Simulation summary

Crystal, Space group, Method, Result
TaIr2Co, Ama2, DFT-PBEsol, formation energy -0.52 eV per atom
TiNb2Mo, Immm, DFT-PBEsol, density of states N(E) averaged over approximately EF ± 0.2 eV 1.200 states/eV per atom; avg. Fermi velocity vF 3.882 10⁵ m/s